First-principles data

CuVMoO6 (P-1, No. 2)
functional: r2SCAN+U+rVV10
crystal density: 4.96 g/cc
decomposition energy (negative if stable): 20 meV atom⁻¹

NaBa2Y2Os6Si6 (I4/mmm, No. 139)
functional: r2SCAN
crystal density: 8.00 g/cc
decomposition energy (negative if stable): -7 meV atom⁻¹
E_coh per atom: 5.93 eV/atom
density of states at the Fermi level: 0.42 per eV per atom

InNHF (P21)
functional: HSE06+D3
average volume per atom: 11.0 Å³/atom

Ir2Si3 (P6_3/mmc, No. 194)
functional: r2SCAN
formation enthalpy: -0.57 eV/atom

CsBa11Th4Au24Zn8 (Cmmm, No. 65)
functional: r2SCAN
magnetization M: 0.00 μB per atom

Li3LuO3 (P2_1/m, No. 11)
functional: r2SCAN
average volume per atom: 10.1 Å³/atom

Mo2N3 (P6_3/mcm, No. 193), nonmagnetic calculation
functional: r2SCAN+rVV10
average volume per atom: 10.6 Å³/atom

InAl2Sb3 (Cmc2_1, No. 36)
functional: HSE06
calculated minimum direct band gap: 1.25 eV